DFT results

Within harmonic transition-state theory on rev-vdW-DF2, HN(CH₃)₂(a) → N(CH₃)₂(a) + H(a) on the Mo(321) facet (remark: this method missed its lab check on barriers) is found to have a log10(k_f/s⁻¹) at 200 °C of 7.5, a log10(k_f/s⁻¹) at 300 °C of 8.4, a log10(k_f/s⁻¹) at 400 °C of 9.0, a 300 °C reverse rate constant per site at unit coverages, log10(k/s⁻¹) of -3.1 and a log10 of the reactive uptake coefficient per gas-surface collision at T = 300 °C of 0.0.

Within harmonic transition-state theory on RPBE//rev-vdW-DF2, the reaction Ru(acac)2(CO)2* + H* → Ru(acac)(CO)2* + Hacac* on Ru(0001) (Hacac: acetylacetone (enol), acac: acetylacetonate) (remark: a lower path, on which other bonds change too, may exist; only an estimate, as no saddle converged) is found to have a log₁₀(k_1/s⁻¹), forward step, per site with θ = 1 for each adsorbed reactant, T = 200 °C of 4.5, a log₁₀(k_1/s⁻¹), forward step, per site with θ = 1 for each adsorbed reactant, T = 300 °C of 6.3, a log₁₀(k_1/s⁻¹), forward step, per site with θ = 1 for each adsorbed reactant, T = 400 °C of 7.5 and a 300 °C reverse rate constant per site at unit coverages, log10(k/s⁻¹) of 4.6.

the reaction CH3CH2CH2CH* → CH3CH2CH2C* + H* on Ir(211) was studied in harmonic transition-state theory on r²SCAN+rVV10//rev-vdW-DF2 (remark: the same calculation in rev-vdW-DF2 missed its lab check on barriers), where its log10(k_f/s⁻¹) at 200 °C equals 11.5, its log10(k_f/s⁻¹) at 300 °C equals 11.8, its log10(k_f/s⁻¹) at 400 °C equals 12.0 and its 300 °C reverse rate constant per site at unit coverages, log10(k/s⁻¹) equals 5.1.

the reaction Rh(cod)(Cp)* → Rh(cyclo[CCHCHCHCH])(cod)* + H* on Rh(211) (cod: 1,5-cyclooctadiene) was studied in harmonic transition-state theory on optB88-vdW//rev-vdW-DF2 (remark: the same calculation in rev-vdW-DF2 missed its lab check on barriers), where its log10(k_f/s⁻¹) at 200 °C equals 8.1, its log10(k_f/s⁻¹) at 300 °C equals 9.1, its log10(k_f/s⁻¹) at 400 °C equals 9.7, its 300 °C reverse rate constant per site at unit coverages, log10(k/s⁻¹) equals -1.3 and its log10 of the reactive uptake coefficient per gas-surface collision at T = 300 °C equals 0.0.